Calculated properties

| crystal | symmetry | theory | remark | result |
|---|---|---|---|---|
| Cu2MoO4 | Pn-3m | hybrid DFT (HSE06) | - | average volume per atom 39.4 Å3/atom |
| CaNiGe | P2_1/c | DFT (r2SCAN) | - | calculated density 4.94 g cm⁻³; energy relative to the most stable decomposition products -11 meV atom⁻¹; E_coh per atom 4.12 eV atom⁻¹; electronic density of states at the Fermi level N(EF) 0.29 per eV per atom |
| Sr2(AsO4)Cl | Pbcm | hybrid DFT (HSE06) | - | calculated VBM–CBM gap 5.94 eV |
| antiperovskite La3AlN | - | DFT (r2SCAN) | - | ΔEf -0.89 eV atom⁻¹ |
| YCuO3 | P63/mmc | r2SCAN+U | - | calculated density 5.43 g cm⁻³; energy relative to the most stable decomposition products 110 meV atom⁻¹; electronic density of states at the Fermi level N(EF) 0.10 per eV per atom |
| gadolinium disilicate | C2/m | r2SCANh | - | calculated VBM–CBM gap 6.10 eV |
| zirconium diphosphide(101) | I4/mcm | DFT (r2SCAN) | - | work function 4.67 eV |
| Ba2Cu3Ag14(10-11) | R-3m | RPBE | - | ΔE_ads of undissociated CO2 at the RPBE level -0.21 eV |
| Rb16W7O29 | P1 | hybrid DFT (HSE06) | - | calculated VBM–CBM gap 2.66 eV |
| MgZnO2 | I4_1/amd | the study of doping limits (r2SCAN, against HSE06's band edges) | - | E_pin(p-type) − E_VBM 0.02 eV; CBM energy minus n-type Fermi-level pinning energy 0.48 eV |
| BaLa2Se4 | I-42d | r2SCAN+rVV10 | - | incompressibility 58 GPa |
| Sr16Hf7WO32 | P2/m | PBE0 | the magnetic order is undecided | total magnetic moment per atom 0.04 Bohr magnetons per atom |
| Lu15IrO24 | C2 | hybrid DFT (HSE06) | - | calculated minimum direct band gap 3.38 eV; bandgap calculated with spin–orbit coupling (SOC) 3.15 eV |
| Ga2Al4CrV4SiO24 | P1 | DFT (r2SCAN) | - | total magnetic moment per atom 0.00 Bohr magnetons per atom |
| Sc5Hf4N6 | R-3m | DFT (r2SCAN) | - | average volume per atom 13.6 Å3/atom |
| Bi2ZnTiMoO9 | Cm | hybrid DFT (HSE06) | - | calculated minimum direct band gap 3.08 eV; bandgap calculated with spin–orbit coupling (SOC) 2.65 eV |